Task: estimate the DFT-PBEsol result for interstitial Cu at the 1/2⟨110⟩ 60° dislocation in Cu [Fm-3m] (Burgers vector 1/2⟨110⟩, line along ⟨110⟩, glide plane (111), one defect per 7.6 Å of line).
Answer: distance of its best site from the core's centre 1.2 Å and excess Voronoi volume of its best site in the clean core 2.0 %